r2SCAN run on amorphous InGaZnO4, O atom (bonded to 2 In and 1 Ga; 3.06 Å from the defect) at an O vacancy holding one H (charge -1; as H on metal; the missing O was bonded to 3 In and 1 Ga; nearest metals In at 1.6 Å, In at 1.8 Å, In at 2.2 Å, Zn at 3.5 Å and Ga at 3.6 Å) (remark: such values missed their lab check; a learned potential made the glass; metals trap two of the electrons, and in HSE06 such forms are almost never as stable as charge +1) finished: C_Q (e²qQ/h) of ¹⁷O = 4.49 MHz, quadrupolar asymmetry parameter η_Q = 0.42
B3LYP-D4/C-PCM run on first intermediate in the aqueous cleavage of the Si-Si bond of Si(OH)3-SiH3 (a cluster model of silicon) by OH⁻, no further explicit waters, etchant at 1 mol/L, associative path; at this point: adduct finished: Si–Si distance to the leaving group = 2.370 Å
PBEsol on rescaled r²SCAN geometries run on cubic silicon (space group Fd3̄m, no. 227), (100) cleavage through a layer of substitutional Ge on Si sites, Ge coverage 1.69 atoms nm⁻² or 1 per 4 primitive 1×1 cells, no net cell charge, cleavage through a 1.36 Å interlayer gap (remark: not checked against measurements; may be of another magnetic state) finished: change in the work of rigid separation from the pure host value, per germanium atom = -0.49 eV, ideal cleavage strength (rigid separation, estimated at the opening where the r2SCAN stress peaks) = 29.2 GPa, relative change in peak traction compared with the pure crystal, estimated at the r2SCAN peak opening = -3.0 %
HSE06 on r²SCAN+rVV10 geometries run on HfO₂:Ce (Pca2₁, Ce on 6.25% of cation sites), Hf₃₀Ce₂O₆₄ SQS supercell, one configuration, matched to the polar phase's (111) plane at -3% biaxial strain, own lowest-energy orientation (remark: not checked against measurements) finished: ΔE relative to the polar Pca2_1 film = -0.9 meV per formula unit
B2GP-PLYP-D3(BJ)//ωB97X-D3(BJ) run on gas-phase ion-pair formation e⁻ + Ru(Me-amd)2 → Ru(Me-amd)⁺ + Me-amd⁻ + e⁻, Me-amd: N,N'-dimethylacetamidinato (remark: not checked against measurements) finished: reaction threshold energy from thermochemistry at 0 K = 8.64 eV
r²SCAN+rVV10 run on tBuNH2 adsorbed on hydroxylated α-Al2O3(0001), with 15.3 bridging OH per nm², adsorbed as the whole molecule, 0.73 per square nanometre (remark: not checked against measurements) finished: adsorption energy, negative when adsorption is favourable = -0.66 eV
HSE06 run on orthorhombic RuYB₂ (space group Pnma, no. 62), after r2SCAN structural relaxation, unit cell with b < a < c finished: ballistic conductance per unit area across the (001) plane = 0.277 ×10¹⁵ S/m², ballistic conductance per unit area across the (100) plane = 0.304 ×10¹⁵ S/m², ballistic conductance per unit area across the (010) plane = 0.323 ×10¹⁵ S/m², ballistic conductance per unit area across the (110) plane = 0.296 ×10¹⁵ S/m², ballistic conductance per unit area across the (101) plane = 0.294 ×10¹⁵ S/m², ballistic conductance per unit area across the (011) plane = 0.306 ×10¹⁵ S/m²
LAK on r²SCAN geometries run on non-crystalline In-Ga oxide of metal composition In:Ga = 3:1, O atom (bonded to 3 In and 1 Ga; to 2 In and 1 Ga without the defect; 3.63 Å from the defect) at interstitial H (charge +1; as a hydroxyl; nearest metals In at 2.5 Å, In at 2.7 Å, In at 2.7 Å, In at 2.9 Å and In at 3.0 Å) (remark: such values missed their lab check; a learned potential made the glass; includes a lasting rearrangement of the glass) finished: C_Q (e²qQ/h) of ¹⁷O = 3.98 MHz
PBE0-D3(BJ)//ωB97X-D3(BJ) run on product complex of the gas-phase reaction Zr(N(CH3)2)4 + Si(NH2)4 → Zr(NHSi(NH2)3)(N(CH3)2)3 + HN(CH3)2, singlet; second reactant: a molecular model of an amino group; surface modeled: silicon nitride (remark: not checked against measurements) finished: enthalpy minus the summed enthalpies of the isolated reactants, all at 298 K = -88.8 kJ/mol
r²SCAN with HSE06 band edges + a polaron self-interaction correction run on yttrium aluminum garnet (Y₃Al₅O₁₂), In substitutional on Y (In_Y) (remark: such peaks were too low in GaN) finished: photoluminescence peak energy for radiative recombination of a conduction-band electron with the defect in charge state +1 = 3.82 eV
HSE06 run on polar orthorhombic hafnia (space group Pca2₁, no. 29), Cd substitutional on Hf (Cd_Hf), Δμ_i = 0 for all elements, relative to the elemental phases (remark: a hybrid suits this metal reservoir poorly; not checked against measurements) finished: formation energy for E_F in the middle of the band gap = 7.65 eV, ground-state defect charge for E_F − E_V = E_g/2 = -2 e, defect formation energy ΔH_D,q (q = 0, E_F = E_V) = 11.38 eV, defect formation energy ΔH_D,q (q = -2, E_F = E_V) = 13.73 eV
r²SCAN molecular dynamics run on adsorbate-free W(100), recoil ejection of W from the surface, kick along the outward normal to the W atom, which has 9 W-W bonds to the surface and is outermost, 0.80 nm² cell at 0 K (remark: not checked against measurements; r2SCAN probably overstates the slab's magnetism; the free atom's calculated spin isn't the real one's) finished: estimated outward kinetic energy E_k retained by the tungsten atom after ejection by a recoil of 8.911 eV = 0.35 eV, estimated outward kinetic energy E_k retained by the tungsten atom after ejection by a recoil of 11.26 eV = 2.88 eV
PBEsol run on interstitial N at the coincidence interface of RuAl(110) with Si-terminated 3C-SiC(111), one solute atom per 1.64 nm², matched at 13:20 surface cells, rotated by 16.1°, SiC strained by 0.8% and -1.3% (remark: the same calculation in r2SCAN missed its lab check; an idealized interface, with no sites tried inside the SiC) finished: Rice-Wang strengthening energy per solute atom (positive = strengthening, negative = embrittling), solute remaining on the RuAl surface = -0.21 eV
DD-PBE0 on HSE06 geometries run on wurtzite aluminum nitride (space group P6₃mc, no. 186), pair made of a vacant Al site and a B substitutional on Al (Va_Al–B_Al), spin-1/2 center with charge -2 and roughly C1 symmetry finished: total net spin on aluminum atoms = 0.01 electrons, total net spin on boron atoms = -0.01 electrons, total net spin on nitrogen atoms = 1.00 electrons
HSE06 (partly with r²SCAN force constants) + T-matrix and Boltzmann transport run on wurtzite gallium(III) nitride, Mn substitutional on Ga (Mn_Ga), neutral defect with 4 unpaired electrons, concentration 1 × 10²⁰ cm⁻³, directionally averaged (remark: the same calculation in r2SCAN missed its lab check; leaves out scattering by the defect's spin or reorientation; from a small supercell, whose images affect the defect strongly) finished: κ_lat(200 K) = 127 W/(m·K), κ_lat(400 K) = 80.4 W/(m·K), κ_lat(600 K) = 60.1 W/(m·K)
r²SCAN+rVV10//rev-vdW-DF2 run on an adlayer of atomic H on Si-terminated HfSi(210) (axes b < c < a), 1.07 nm² cell (remark: not checked against measurements; the surface itself rearranges; at best metastable in rev-vdW-DF2) finished: E_form per adsorbate (mean, 23.4 nm⁻², H₂(g) reference) = -0.05 eV